Computed values

rev-vdW-DF2//r2SCAN+rVV10 predicts that the reaction Mo(cht)(CO)3 → Mo(cht)(CO)2* + CO (Mo(cht)(CO)3 = tricarbonyl(cycloheptatriene)molybdenum) on a-Ta₂O₅ with an OH site density of 4.7 sites/nm² (in-plane cell area 1.27 nm²) (remark: not checked against measurements; one patch of a glass that a learned potential made; other bonds change too; the slab has a lower form) has a ΔE_rxn (separated reactants → adsorbed products) of -0.29 eV, a reaction energy including product desorption, relative to the separated reactants of 0.16 eV and a product desorption energy of 0.45 eV.
PBE0-D3(BJ) on r2SCAN+rVV10 geometries gives one H2O molecule in amorphous Al2SiO5 (at one cell's lowest site, centred 2.09 Å from the nearest atom of the undisturbed glass, closest contact H to O 1.47 Å) (remark: not checked against measurements; a learned potential made the glass; bonds of the glass change; for the intact gas, which may also react with the glass) a solution energy (relative to the free gas, negative if bound) of -0.91 eV.